Relaxed structures from a DFT study of a Si vacancy near the interface of SiO2 on relaxed Si0.5Ge0.5(001)

They can include metastable forms and reference structures, such as a clean host or a free molecule. Learned potentials proposed many of the starting structures, and made any amorphous part.

A periodic cell (Ge47H4O72Si88, charge -1, net moment 1 μB), relaxed in r2SCAN:
211
Lattice="11.1006 0 0 0 11.1006 0 0.0499 0.6202 30.3851" pbc="T T T"
O 10.481 5.511 0.132
O 10.988 0.36 0.349
O 5.429 9.188 0.448
Ge 1.712 7.315 0.522
O 3.564 10.945 0.455
Ge 6.677 1.152 0.558
Si 4.729 4.782 0.734
Si 1 1.469 0.823
Si 6.652 6.299 0.774
Si 9.961 10.274 0.842
Si 9.557 4.437 0.93
Si 2.748 0.31 1.842
Si 5.898 8.302 1.757
Ge 5.657 2.925 1.948
Si 2.89 5.738 1.92
Ge 0.13 8.562 1.966
Si 8.27 0.155 2.089
Ge 11.015 3.03 2.14
Si 8.237 5.643 2.35
Ge 4.165 1.566 3.318
Ge 4.268 7.194 3.264
Si 1.569 9.89 3.331
Si 1.494 4.377 3.353
Ge 9.76 7.168 3.402
Si 7.045 9.729 3.364
Ge 9.641 1.561 3.5
Si 6.97 4.165 3.576
Ge 0.081 0.107 4.747
Si 2.828 2.969 4.742
Si 2.891 8.534 4.743
Ge 5.577 11.164 4.683
Ge 0.075 5.723 4.769
Ge 5.55 5.687 4.766
Si 8.438 8.519 4.863
Si 8.363 2.918 4.953
Ge 1.468 1.545 6.145
Ge 6.985 1.444 6.182
Si 4.156 4.33 6.154
Si 9.766 4.347 6.187
Ge 1.505 7.13 6.156
Ge 7.007 7.081 6.174
Si 4.201 9.877 6.163
Si 9.845 9.861 6.251
Ge 0.062 2.954 7.546
Ge 5.606 2.971 7.508
Si 2.796 5.663 7.543
Si 8.401 5.708 7.559
Ge 5.533 8.48 7.587
Si 2.859 11.242 7.559
Si 8.383 11.176 7.569
Ge 0.242 8.556 7.714
Ge 9.752 1.514 8.914
Ge 4.193 1.596 8.911
Si 1.423 4.331 8.936
Si 7.02 4.326 8.901
Ge 9.77 7.112 8.949
Si 6.974 9.861 8.931
Ge 3.977 7.148 9.007
Si 1.792 9.881 9.197
Si 8.377 2.942 10.299
Si 2.803 2.983 10.293
Ge 5.524 5.689 10.262
Si 8.337 8.513 10.285
Ge 5.564 11.248 10.309
Ge 0.048 5.682 10.366
Ge 0.111 11.216 10.351
Ge 1.674 7.169 11.434
Si 3.885 9.906 11.371
Ge 6.92 7.12 11.65
Ge 1.429 1.643 11.735
Ge 7.012 1.567 11.694
Si 4.147 4.332 11.686
Si 9.677 4.322 11.687
Si 9.714 9.849 11.652
Ge 0.062 8.414 12.887
Ge 5.35 8.533 12.9
Si 2.711 5.639 13.034
Si 8.282 5.687 13.019
Si 8.362 11.213 13.046
Si 2.829 11.267 12.992
Ge 5.604 3.035 13.059
Ge 11.09 3.028 13.132
Si 1.377 9.873 14.223
Si 6.928 9.82 14.312
Ge 4.248 1.569 14.411
Ge 9.726 7.012 14.355
Ge 4.024 7.079 14.406
Ge 9.684 1.56 14.466
Si 6.924 4.453 14.506
Si 1.44 4.318 14.562
Si 2.594 8.511 15.696
Si 8.336 8.456 15.682
Ge 0.071 11.198 15.746
Si 8.301 3.024 15.793
Ge 5.694 11.215 15.788
Si 2.799 2.847 15.886
Ge 0.028 5.739 15.943
Ge 5.481 5.856 15.927
Ge 3.728 10.227 16.848
Si 10.139 9.4 16.902
Si 1.994 0.822 16.967
Si 7.112 1.543 17.134
Si 0.794 7.755 17.065
Si 4.2 4.258 17.217
Si 6.939 7.319 17.229
Ge 9.8 4.154 17.307
H 10.792 3.091 17.803
O 8.336 0.929 18.084
O 7.628 6.21 18.2
O 6.386 8.464 18.296
H 3.923 9.846 18.311
Si 5.476 2.629 18.38
O 3.267 5.05 18.37
O 9.747 9.822 18.46
O 1.811 0.723 18.637
O 1.022 7.663 18.724
O 4.304 1.558 18.816
Si 8.784 5.459 19.037
Si 8.891 10.986 19.182
O 0.86 5.188 19.518
Si 2.869 1.539 19.553
O 2.19 2.987 19.641
Si 2.338 4.567 19.606
O 9.813 6.598 19.598
O 6.154 3.102 19.784
Si 0.312 6.686 19.8
Si 6.547 9.08 19.782
O 7.579 10.317 19.866
O 9.846 0.634 20.284
O 8.086 4.777 20.346
O 5.099 9.598 20.334
Si 6.654 4.201 20.836
O 7.059 7.949 20.85
O 5.53 5.364 20.903
O 3.15 1.012 21.045
O 2.941 4.989 21.042
O 3.863 7.404 21.095
O 0.658 7.126 21.318
Si 4.16 5.885 21.561
Si 4.308 8.886 21.561
Si 10.404 11.374 21.767
O 3.018 9.716 22.041
O 9.914 9.857 22.003
O 0.903 11.389 22.042
Si 2.504 11.246 22.232
O 6.813 3.461 22.257
Si 6.831 7.931 22.455
O 5.411 8.68 22.758
O 9.734 1.249 22.861
Si 0.523 6.869 22.902
O 6.841 6.421 23.015
O 4.182 5.774 23.178
O 10.999 5.424 23.267
O 7.994 8.666 23.259
Si 9.531 9.077 23.351
O 1.945 7.032 23.641
O 10.595 7.909 23.561
O 3.042 0.637 23.68
Si 6.499 3.039 23.778
O 5.099 2.256 23.911
Si 9.22 1.945 24.219
O 9.736 3.449 24.206
O 7.609 1.973 24.264
Si 3.196 6.308 24.35
Si 10.081 4.969 24.52
Si 7.136 5.899 24.524
O 9.588 9.991 24.647
Si 4.004 1.405 24.738
O 6.527 4.401 24.674
O 8.737 5.848 24.693
O 2.753 5.046 25.242
O 3.934 7.388 25.293
O 3.094 2.467 25.538
O 9.756 1.241 25.577
O 6.509 6.96 25.585
O 4.694 11.522 25.843
O 10.887 5.085 25.909
Si 10.139 10.804 25.887
O 0.647 10.646 26.023
Si 3.164 3.889 26.281
Si 5.178 7.561 26.316
O 5.248 9.121 26.756
O 4.608 4.164 26.951
Si 4.504 10.523 27.123
O 9.471 10.215 27.241
O 2.909 10.301 27.308
Si 1.435 10.912 27.42
O 2.152 3.865 27.513
Si 10.623 5.044 27.497
O 1.359 1.389 27.7
O 4.961 6.678 27.655
O 9.119 5.553 27.835
O 10.813 3.527 28.079
Si 5.167 5.134 28.118
O 0.59 6.06 28.183
Si 1.183 2.865 28.306
O 6.718 4.707 28.267
Si 10.164 9.687 28.608
O 0.626 10.156 28.599
O 5.034 11.115 28.553
O 10.216 8.092 28.785
Si 7.991 5.391 28.982
Si 0.195 7.038 29.421
O 4.427 4.972 29.548
H 7.46 2.279 29.708
O 7.463 6.788 29.657
O 9.345 10.328 29.836
O 1.599 2.834 29.857
O 8.601 4.433 30.156
Si 5.086 11.251 30.201
H 2.788 8.935 30.377

A periodic cell (Ge47H4O72Si88, charge -3, net moment 1 μB), relaxed in r2SCAN:
211
Lattice="11.1006 0 0 0 11.1006 0 0.0499 0.6202 30.3851" pbc="T T T"
O 10.425 5.526 0.112
O 10.961 0.384 0.321
O 5.367 9.197 0.411
O 3.514 10.981 0.448
Ge 1.68 7.345 0.531
Ge 6.628 1.184 0.562
Si 4.694 4.793 0.735
Si 0.953 1.497 0.847
Si 6.605 6.318 0.769
Si 9.93 10.309 0.843
Si 9.514 4.45 0.936
Si 5.837 8.32 1.739
Si 2.709 0.347 1.855
Si 2.85 5.75 1.905
Ge 5.608 2.945 1.968
Ge 0.096 8.595 1.97
Si 8.226 0.182 2.08
Ge 10.945 3.044 2.163
Si 8.184 5.654 2.347
Ge 4.117 1.595 3.348
Si 1.452 4.396 3.335
Ge 4.239 7.193 3.256
Si 6.969 9.755 3.328
Si 1.532 9.928 3.336
Ge 9.722 7.183 3.383
Ge 9.556 1.58 3.533
Si 6.927 4.179 3.596
Ge 0.048 0.163 4.747
Si 2.877 8.567 4.726
Ge 5.539 11.187 4.708
Si 2.772 3.024 4.752
Ge 0.029 5.73 4.755
Ge 5.487 5.669 4.791
Si 8.365 8.537 4.799
Si 8.253 2.908 5.019
Ge 6.993 7.076 6.136
Ge 1.457 7.172 6.106
Ge 1.492 1.547 6.152
Si 4.139 4.298 6.219
Si 9.715 4.352 6.185
Si 4.133 9.921 6.173
Si 9.725 9.909 6.161
Ge 6.802 1.51 6.315
Ge 0.06 2.978 7.51
Si 2.773 5.723 7.492
Ge 0.07 8.577 7.548
Ge 5.598 8.554 7.497
Si 8.317 5.663 7.56
Si 8.32 11.221 7.551
Ge 3.099 0.417 7.721
Ge 5.15 2.726 7.863
Si 6.911 4.235 8.837
Ge 9.723 1.556 8.893
Si 1.491 4.321 8.895
Ge 4.169 7.12 8.873
Ge 9.715 7.105 8.879
Si 1.548 9.958 8.852
Si 6.951 9.913 8.96
Ge 5.392 0.341 10.075
Si 3.01 2.95 10.103
Ge 5.601 5.689 10.243
Si 8.341 2.961 10.259
Ge 0.035 5.663 10.27
Si 8.35 8.531 10.263
Si 2.839 8.552 10.272
Ge 0.094 11.254 10.267
Ge 6.982 1.507 11.615
Ge 1.585 1.626 11.577
Si 4.175 4.336 11.62
Si 9.723 4.289 11.65
Ge 1.48 7.078 11.63
Si 4.274 9.919 11.593
Si 9.727 9.893 11.614
Ge 6.997 7.11 11.652
Ge 0.106 2.985 13.042
Ge 5.648 3.04 13.001
Si 8.352 5.665 13.007
Ge 11.112 8.489 12.959
Si 8.394 11.249 13.024
Si 2.899 11.254 12.971
Si 2.814 5.643 13.053
Ge 5.57 8.52 13.052
Si 1.437 9.894 14.235
Ge 4.291 1.591 14.382
Ge 9.76 1.571 14.421
Ge 9.742 7.015 14.383
Ge 4.113 7.094 14.44
Si 7.065 9.845 14.392
Si 1.489 4.313 14.53
Si 6.967 4.436 14.477
Si 2.661 8.524 15.703
Si 8.361 3.025 15.761
Si 8.418 8.466 15.762
Ge 0.124 11.219 15.75
Ge 5.748 11.249 15.784
Si 2.857 2.865 15.877
Ge 0.092 5.75 15.933
Ge 5.548 5.836 15.938
Ge 3.786 10.257 16.846
Si 10.232 9.412 16.936
Si 2.047 0.842 16.959
Si 7.168 1.566 17.125
Si 0.871 7.76 17.071
Si 4.253 4.26 17.221
Ge 9.841 4.168 17.286
Si 6.98 7.314 17.25
H 10.824 3.112 17.818
O 8.383 0.94 18.091
O 7.645 6.217 18.259
O 6.403 8.459 18.319
H 3.962 9.874 18.313
Si 5.529 2.64 18.38
O 3.32 5.064 18.38
O 9.839 9.851 18.499
O 1.864 0.742 18.64
O 1.089 7.651 18.74
O 4.375 1.554 18.839
Si 8.828 5.452 19.039
Si 8.942 11.002 19.183
Si 2.93 1.544 19.55
O 0.905 5.179 19.54
Si 2.393 4.576 19.609
O 9.858 6.594 19.604
O 2.263 2.996 19.664
O 6.188 3.119 19.799
Si 0.357 6.68 19.799
Si 6.584 9.094 19.788
O 7.632 10.317 19.865
O 9.868 0.672 20.303
O 8.14 4.774 20.369
O 5.144 9.627 20.356
Si 6.697 4.217 20.841
O 5.579 5.388 20.919
O 7.089 7.97 20.872
O 3.191 1.015 21.05
O 2.987 5.01 21.048
O 3.912 7.425 21.113
O 0.686 7.13 21.323
Si 4.204 5.902 21.571
Si 4.346 8.911 21.573
Si 10.43 11.404 21.776
O 9.936 9.888 22.012
O 0.931 11.408 22.048
O 3.045 9.728 22.052
Si 2.533 11.261 22.233
O 6.832 3.483 22.271
Si 6.856 7.956 22.473
O 5.441 8.714 22.78
O 9.77 1.281 22.876
Si 0.543 6.884 22.904
O 6.853 6.448 23.038
O 4.208 5.785 23.189
O 11.005 5.447 23.279
O 8.025 8.684 23.275
Si 9.56 9.104 23.359
O 1.965 7.041 23.641
O 10.627 7.938 23.562
O 3.064 0.655 23.682
Si 6.513 3.061 23.789
O 5.107 2.289 23.931
Si 9.229 1.972 24.227
O 9.718 3.486 24.213
O 7.617 1.98 24.261
Si 3.212 6.316 24.355
Si 10.086 4.999 24.535
Si 7.149 5.927 24.547
O 9.613 10.025 24.647
Si 4.012 1.426 24.75
O 6.556 4.421 24.689
O 8.75 5.891 24.706
O 2.75 5.056 25.237
O 3.943 7.401 25.295
O 3.085 2.481 25.538
O 9.757 1.273 25.586
O 6.513 6.984 25.603
O 4.7 11.539 25.846
O 10.893 5.105 25.918
Si 10.146 10.837 25.898
O 0.653 10.693 26.027
Si 3.155 3.903 26.289
Si 5.175 7.579 26.334
O 5.242 9.141 26.763
O 4.604 4.181 26.936
Si 4.498 10.545 27.137
O 9.469 10.239 27.236
O 2.901 10.312 27.291
Si 1.435 10.938 27.435
O 2.146 3.881 27.519
Si 10.612 5.062 27.511
O 1.375 1.413 27.722
O 4.944 6.687 27.657
O 9.103 5.563 27.823
O 10.804 3.536 28.064
Si 5.16 5.139 28.121
O 6.714 4.723 28.231
O 0.576 6.076 28.193
Si 1.175 2.888 28.33
Si 10.152 9.705 28.614
O 0.617 10.172 28.593
O 5.006 11.156 28.552
O 10.202 8.109 28.759
Si 7.973 5.405 28.98
Si 0.171 7.059 29.436
O 4.417 4.959 29.536
O 7.429 6.796 29.642
H 7.378 2.295 29.682
O 9.326 10.351 29.825
O 1.565 2.878 29.879
O 8.577 4.437 30.14
Si 5.043 11.283 30.216
H 2.741 8.955 30.336

A periodic cell (Ge47H4O72Si88, charge -1, net moment 3 μB), relaxed in r2SCAN:
211
Lattice="11.1006 0 0 0 11.1006 0 0.0499 0.6202 30.3851" pbc="T T T"
O 10.443 5.546 0.121
O 10.95 0.4 0.335
O 5.368 9.205 0.43
O 3.524 10.982 0.441
Ge 6.639 1.177 0.542
Ge 1.686 7.347 0.503
Si 4.699 4.8 0.718
Si 0.963 1.504 0.822
Si 6.619 6.321 0.754
Si 9.931 10.306 0.828
Si 9.526 4.466 0.921
Si 5.86 8.322 1.733
Si 2.708 0.339 1.832
Ge 5.627 2.95 1.936
Si 2.858 5.763 1.894
Ge 0.104 8.592 1.946
Si 8.232 0.185 2.068
Ge 10.98 3.07 2.138
Si 8.202 5.672 2.336
Ge 4.242 7.2 3.248
Ge 4.121 1.603 3.302
Si 1.46 4.429 3.34
Si 6.995 9.754 3.327
Si 1.536 9.917 3.318
Ge 9.735 7.199 3.377
Ge 9.6 1.591 3.478
Si 6.943 4.186 3.562
Ge 0.029 0.135 4.715
Si 2.787 3.014 4.716
Si 2.857 8.54 4.715
Ge 5.529 11.194 4.655
Ge 5.521 5.694 4.756
Ge 0.048 5.778 4.774
Si 8.399 8.553 4.808
Si 8.328 2.942 4.944
Ge 1.432 1.575 6.097
Ge 7.007 7.094 6.124
Si 4.147 9.893 6.13
Ge 6.926 1.471 6.159
Si 4.113 4.348 6.151
Si 9.742 4.374 6.172
Ge 1.447 7.225 6.185
Si 9.78 9.881 6.201
Ge 5.535 2.949 7.515
Ge 0.031 2.97 7.523
Si 2.757 5.71 7.516
Si 8.379 5.726 7.543
Ge 5.577 8.53 7.498
Si 2.736 11.211 7.48
Si 8.346 11.218 7.519
Ge 0.242 8.796 7.739
Ge 4.099 1.51 8.885
Ge 9.732 1.507 8.897
Si 1.428 4.331 8.911
Si 7.006 4.312 8.877
Ge 4.143 7.112 8.882
Ge 9.775 7.187 8.865
Si 6.991 9.867 8.905
Ge 0.125 11.057 10.112
Si 2.78 2.948 10.275
Si 8.368 2.938 10.268
Ge 5.561 5.667 10.262
Ge 11.092 5.679 10.274
Si 2.776 8.492 10.281
Si 8.335 8.501 10.272
Ge 5.564 11.229 10.277
Ge 1.417 1.499 11.615
Si 4.143 4.309 11.65
Si 4.156 9.843 11.64
Si 9.709 9.874 11.596
Ge 7.003 1.556 11.673
Si 9.703 4.291 11.668
Ge 1.444 7.049 11.66
Ge 6.967 7.088 11.656
Ge 5.599 3.023 13.046
Si 8.317 5.651 13.019
Ge 11.066 8.465 12.967
Si 2.837 11.238 13.003
Si 8.379 11.215 13.031
Ge 0.04 2.953 13.068
Si 2.771 5.608 13.075
Ge 5.544 8.488 13.069
Si 1.39 9.858 14.251
Ge 4.249 1.554 14.405
Ge 9.707 1.553 14.449
Ge 9.71 6.989 14.398
Ge 4.074 7.065 14.446
Si 7.035 9.825 14.403
Si 1.451 4.273 14.547
Si 6.938 4.426 14.496
Si 2.624 8.495 15.709
Si 8.322 3.01 15.785
Si 8.387 8.444 15.765
Ge 0.083 11.193 15.759
Ge 5.712 11.22 15.799
Si 2.821 2.835 15.889
Ge 0.056 5.716 15.943
Ge 5.513 5.82 15.949
Si 10.195 9.386 16.948
Ge 3.747 10.225 16.855
Si 2.008 0.817 16.971
Si 7.133 1.542 17.141
Si 0.837 7.731 17.078
Si 4.217 4.24 17.229
Ge 9.814 4.141 17.308
Si 6.95 7.3 17.259
H 10.799 3.073 17.807
O 8.362 0.908 18.07
O 7.625 6.186 18.233
O 6.375 8.442 18.314
H 3.932 9.838 18.317
Si 5.495 2.618 18.396
O 3.276 5.049 18.363
O 9.803 9.824 18.5
O 1.829 0.719 18.64
O 1.061 7.631 18.734
O 4.332 1.534 18.822
Si 8.799 5.44 19.049
Si 8.912 10.984 19.188
O 0.871 5.166 19.532
Si 2.893 1.528 19.555
O 2.226 2.981 19.637
Si 2.358 4.561 19.607
O 9.83 6.586 19.59
O 6.159 3.101 19.802
Si 0.329 6.667 19.807
Si 6.551 9.079 19.791
O 7.592 10.309 19.851
O 9.842 0.658 20.292
O 5.108 9.608 20.343
O 8.109 4.757 20.362
Si 6.666 4.203 20.849
O 5.55 5.374 20.906
O 7.065 7.956 20.864
O 3.164 1.006 21.049
O 2.965 4.99 21.037
O 3.878 7.41 21.098
O 0.662 7.124 21.32
Si 4.177 5.891 21.564
Si 4.313 8.893 21.569
Si 10.404 11.392 21.773
O 3.017 9.716 22.046
O 9.906 9.877 22.003
O 0.905 11.397 22.037
Si 2.505 11.248 22.235
O 6.811 3.47 22.272
Si 6.833 7.941 22.469
O 5.413 8.693 22.768
O 9.742 1.272 22.865
Si 0.524 6.881 22.905
O 6.836 6.431 23.029
O 4.186 5.778 23.18
O 10.991 5.442 23.272
O 7.998 8.674 23.269
Si 9.533 9.096 23.354
O 1.949 7.041 23.635
O 10.605 7.933 23.559
O 3.039 0.644 23.68
Si 6.495 3.048 23.794
O 5.09 2.276 23.925
Si 9.212 1.965 24.22
O 9.704 3.477 24.199
O 7.601 1.971 24.267
Si 3.196 6.315 24.347
Si 10.07 4.989 24.523
Si 7.134 5.914 24.539
O 9.589 10.017 24.643
Si 3.992 1.417 24.742
O 6.536 4.41 24.689
O 8.736 5.879 24.703
O 2.742 5.055 25.233
O 3.931 7.398 25.289
O 3.072 2.474 25.535
O 9.757 1.269 25.576
O 6.502 6.973 25.597
O 4.68 11.531 25.843
O 10.881 5.091 25.908
Si 10.134 10.831 25.886
O 0.64 10.672 26.026
Si 3.146 3.899 26.277
Si 5.166 7.574 26.322
O 5.234 9.133 26.761
O 4.592 4.17 26.94
Si 4.487 10.535 27.124
O 9.455 10.244 27.233
O 2.893 10.306 27.309
Si 1.424 10.931 27.427
O 2.134 3.884 27.508
Si 10.606 5.055 27.496
O 1.36 1.407 27.712
O 4.938 6.686 27.654
O 9.1 5.564 27.823
O 10.796 3.538 28.075
Si 5.147 5.139 28.11
O 0.568 6.074 28.182
Si 1.169 2.885 28.308
O 6.7 4.718 28.253
O 5.01 11.143 28.547
Si 10.142 9.71 28.601
O 0.605 10.178 28.6
O 10.193 8.114 28.764
Si 7.97 5.406 28.97
Si 0.168 7.063 29.411
O 4.405 4.972 29.536
O 7.437 6.804 29.639
H 7.408 2.306 29.684
O 9.319 10.351 29.824
O 1.576 2.87 29.861
O 8.578 4.451 30.146
Si 5.046 11.277 30.194
H 2.759 8.965 30.35

A periodic cell (Ge47H4O72Si88, charge -2), relaxed in r2SCAN:
211
Lattice="11.1006 0 0 0 11.1006 0 0.0499 0.6202 30.3851" pbc="T T T"
O 10.492 5.474 0.116
O 11.011 0.336 0.333
O 5.431 9.165 0.427
Ge 1.73 7.281 0.538
O 3.572 10.934 0.455
Ge 6.692 1.134 0.564
Si 4.741 4.764 0.737
Si 1.01 1.45 0.831
Si 6.656 6.285 0.774
Si 9.981 10.257 0.843
Si 9.562 4.412 0.931
Si 5.899 8.287 1.749
Si 2.76 0.297 1.851
Ge 5.668 2.909 1.948
Si 2.899 5.696 1.938
Ge 0.151 8.544 1.968
Si 8.29 0.134 2.092
Ge 11.015 3.001 2.145
Si 8.244 5.628 2.342
Ge 4.177 1.555 3.324
Ge 4.277 7.173 3.261
Si 1.583 9.876 3.341
Si 1.501 4.321 3.374
Ge 9.78 7.143 3.389
Si 7.053 9.707 3.353
Ge 9.658 1.532 3.52
Si 6.985 4.144 3.574
Si 2.903 8.511 4.746
Ge 5.595 11.156 4.673
Si 2.827 2.907 4.79
Ge 0.081 5.686 4.759
Ge 5.559 5.659 4.76
Si 8.466 8.502 4.84
Ge 0.096 11.181 4.776
Si 8.373 2.897 4.959
Ge 7.056 7.046 6.129
Ge 1.477 7.114 6.133
Si 4.228 9.871 6.147
Ge 1.511 1.437 6.241
Ge 6.998 1.429 6.196
Si 4.157 4.31 6.158
Si 9.787 4.306 6.2
Si 9.862 9.818 6.266
Ge 5.593 2.946 7.519
Si 2.807 5.688 7.515
Ge 5.619 8.479 7.497
Ge 0.093 2.92 7.569
Si 8.401 5.676 7.55
Si 8.418 11.168 7.574
Ge 0.297 8.565 7.744
Si 2.86 11.046 7.693
Ge 4.169 1.556 8.905
Si 6.981 4.346 8.899
Si 1.44 4.355 8.931
Ge 9.756 7.119 8.901
Ge 3.925 7.344 8.857
Si 6.986 9.865 8.92
Ge 9.822 1.449 8.959
Si 2.164 9.384 9.497
Ge 5.44 5.804 10.215
Si 8.385 2.948 10.286
Si 2.796 2.982 10.284
Ge 0.028 5.711 10.338
Si 8.345 8.52 10.277
Ge 0.254 11.043 10.339
Ge 5.576 11.259 10.31
Si 3.915 9.925 11.421
Ge 1.523 7.304 11.452
Si 4.107 4.396 11.645
Ge 6.903 7.147 11.634
Ge 1.418 1.621 11.711
Ge 6.995 1.605 11.687
Si 9.675 4.343 11.675
Si 9.691 9.887 11.655
Ge 5.373 8.569 12.923
Ge 5.567 3.091 13.031
Si 2.685 5.739 12.984
Si 8.259 5.704 13.004
Ge 11.064 8.449 12.957
Si 2.831 11.298 13.01
Si 8.342 11.258 13.042
Ge 11.092 3.041 13.107
Si 1.353 9.904 14.231
Si 6.927 9.858 14.325
Ge 4.231 1.617 14.41
Ge 9.665 7.028 14.389
Ge 4.016 7.121 14.403
Ge 9.677 1.594 14.457
Si 1.427 4.375 14.52
Si 6.902 4.476 14.493
Si 2.581 8.546 15.7
Si 8.31 8.492 15.713
Si 8.284 3.05 15.783
Ge 0.053 11.235 15.752
Ge 5.683 11.26 15.784
Si 2.78 2.903 15.873
Ge 11.111 5.765 15.938
Ge 5.464 5.881 15.923
Ge 3.71 10.276 16.841
Si 10.133 9.428 16.91
Si 1.974 0.869 16.958
Si 7.104 1.571 17.133
Si 0.784 7.78 17.066
Si 4.185 4.287 17.217
Si 6.911 7.349 17.238
Ge 9.782 4.18 17.298
H 10.758 3.113 17.818
O 8.322 0.961 18.1
O 7.605 6.247 18.219
O 6.341 8.482 18.314
H 3.905 9.905 18.308
Si 5.463 2.656 18.37
O 3.267 5.074 18.393
O 9.742 9.849 18.474
O 1.794 0.764 18.634
O 1.009 7.677 18.73
O 4.297 1.581 18.818
Si 8.768 5.48 19.032
Si 8.877 11.01 19.186
O 0.849 5.198 19.524
Si 2.862 1.558 19.552
Si 2.332 4.587 19.619
O 9.8 6.611 19.61
O 2.193 3.007 19.676
O 6.131 3.126 19.784
Si 0.3 6.696 19.799
Si 6.526 9.106 19.789
O 7.566 10.336 19.871
O 9.826 0.654 20.301
O 8.073 4.794 20.347
O 5.086 9.631 20.359
Si 6.643 4.218 20.833
O 5.519 5.38 20.919
O 7.04 7.974 20.858
O 3.145 1.01 21.04
O 2.923 5.018 21.059
O 3.859 7.425 21.104
O 0.651 7.129 21.322
Si 4.149 5.905 21.571
Si 4.297 8.905 21.577
Si 10.394 11.383 21.773
O 9.925 9.857 22.004
O 0.894 11.412 22.047
O 3 9.725 22.059
Si 2.494 11.26 22.232
O 6.808 3.469 22.253
Si 6.82 7.952 22.462
O 5.398 8.694 22.776
O 9.721 1.242 22.879
Si 0.511 6.862 22.902
O 6.845 6.44 23.018
O 4.175 5.796 23.188
O 10.992 5.414 23.267
O 7.982 8.695 23.261
Si 9.528 9.08 23.349
O 10.57 7.892 23.558
O 3.035 0.652 23.68
O 1.926 7.033 23.656
Si 6.49 3.049 23.772
O 5.089 2.268 23.906
Si 9.205 1.942 24.234
O 9.731 3.443 24.223
O 7.595 1.981 24.267
Si 3.184 6.315 24.361
Si 10.077 4.965 24.525
Si 7.133 5.907 24.523
O 9.603 9.988 24.647
Si 4.002 1.412 24.739
O 6.518 4.412 24.667
O 8.733 5.844 24.697
O 2.746 5.046 25.246
O 3.921 7.392 25.308
O 3.095 2.471 25.543
O 9.726 1.231 25.593
O 6.502 6.967 25.582
O 4.699 11.527 25.837
O 10.89 5.084 25.907
Si 10.137 10.799 25.895
O 0.648 10.665 26.02
Si 3.167 3.894 26.287
Si 5.174 7.565 26.322
O 5.253 9.126 26.751
O 4.615 4.174 26.942
Si 4.509 10.528 27.122
O 9.479 10.188 27.241
O 2.913 10.302 27.29
Si 1.44 10.914 27.419
O 2.163 3.863 27.524
Si 10.631 5.04 27.499
O 1.371 1.389 27.707
O 4.968 6.68 27.659
O 9.127 5.545 27.83
O 10.823 3.521 28.074
Si 5.177 5.133 28.119
O 0.603 6.055 28.174
Si 1.193 2.862 28.318
O 6.729 4.704 28.251
O 5.035 11.118 28.549
Si 10.176 9.668 28.613
O 0.638 10.141 28.587
O 10.233 8.075 28.793
Si 7.999 5.38 28.982
Si 0.214 7.019 29.43
O 4.438 4.96 29.544
H 7.46 2.255 29.701
O 7.468 6.776 29.651
O 9.358 10.316 29.834
O 1.606 2.83 29.866
O 8.607 4.414 30.147
Si 5.094 11.239 30.205
H 2.817 8.88 30.37
